HSE run on alpha-Al2O3 (space group R-3c), Zn on Al's site next to interstitial Cu, charge +1, spin 1/2, about C1 symmetry, nucleus: Al with 6 O at 1.83 to 1.97 Å and 1 Cu at 2.28 Å, 2.28 Å from the atom with the most spin finished: ²⁷Al CQ = -1.89 MHz, nuclear quadrupole coupling asymmetry η = 0.13, spin density integrated over the atom's Voronoi cell = -0.003 electrons, atomic s spin population ρs (PAW sphere) = -0.001 electrons, atomic p spin population ρp (PAW sphere) = -0.001 electrons, d contribution to the site's PAW-sphere spin magnetisation = -0.001 electrons
HSE06 on r²SCAN geometries run on amorphous In-Ga-Zn-O (In:Ga:Zn = 3:1:2), Zn atom (bonded to 4 O; 2.29 Å from the defect) at interstitial H (charge -1; as H on metal; nearest metals In at 1.9 Å, In at 2.0 Å, Zn at 2.3 Å, Zn at 2.8 Å and In at 3.2 Å) (remark: such values missed their lab check; a learned potential made the glass; usually not the lowest form at this charge) finished: QCC C_Q for Zn-67 = 17.5 MHz
r²SCAN run on an extra F atom in amorphous Ta4N, mean over cells, at the highest saddle of the easiest endless path (remark: a learned potential made the glass) finished: minimum F–host separation = 2.08 Å, first-shell coordination number of F = 3.7
r²SCAN+rVV10 run on single adatom of Sn at a step of type A (square microfacet) on Ni(111) finished: adatom energy at the step bottom relative to the terrace = -0.854 eV
HSE run on wurtzite gallium(III) nitride (space group P6₃mc, No. 186), rhodium incorporated on the gallium sublattice, charge 0, spin 1, about C3v symmetry finished: summed spin population Σρ(Ga) = 0.08 electrons, summed spin population Σρ(N) = 0.63 electrons, summed spin population Σρ(Rh) = 1.29 electrons
a mean-field microkinetic model on optB88-vdW//rev-vdW-DF2 (worse than guessing on published processes) run on thermal ALD of CuAl on Al/Cu-terminated η2-CuAl(001) (axes b < c < a) from Cu(dmap)2, then Al(N(CH3)2)3, then H2, doses: 10 Pa for 2 s then 100 Pa for 10 s then 100 Pa for 10 s, with 5 s purges, dmap: 1-dimethylamino-2-propoxide (remark: this model missed its lab check; growth from the precursor alone may be false; the precursor already loosens a ligand as it lands; the model has no sink for the precursor's carbon, so any that stays limits growth; saturation is unsure, as dense layers rebuild the surface; unlimited, CVD-like growth from an endless supply of gas, off the film's composition, with solid C favoured; the amount may depend on the film's assumed reach; the co-reactant alone keeps depositing its own metal) finished: net growth per cycle of aluminum at a deposition temperature of 400 °C = 130000 atoms/nm², net growth per cycle of copper at a deposition temperature of 400 °C = 960 atoms/nm²
ωB97M-V//ωB97X-D3(BJ) run on gaseous Fe(iPr-amd)2, name: bis(N,N'-diisopropylacetamidinato)iron finished: spin multiplicity of the ground state = 5
r²SCAN run on amorphous In-Ga-Zn oxide (In:Ga:Zn = 3:1:1), O atom (bonded to 3 In; to 3 In and 1 Ga without the defect; 3.36 Å from the defect) at an O vacancy (charge 0; the missing O was bonded to 4 In; nearest metals In at 1.8 Å, In at 2.1 Å, In at 2.4 Å, In at 2.6 Å and In at 3.8 Å) (remark: not checked against measurements; a learned potential made the glass; with the core hole its sign may differ) finished: initial-state O 1s binding energy relative to the average for oxygen in the defect-free film = 0.27 eV, initial-state O 1s core-level binding energy shift relative to the same atom in the defect-free structure = 0.12 eV